First-principles data

We ran r²SCAN+SOC on a neutral Pt vacancy (7-fold site) in Ba3Pt7Pd2 (space group C2/m) (36-atom cell, from the pure elements) (remark: doubtful: it includes the strain energy of another functional's geometry) and found that its defect formation energy is 1.64 eV.

When TaMo3Ge7Si (space group Pm) is calculated with mBEEF, the density of states within about 0.4 eV of the Fermi level is 0.237 states/eV per atom.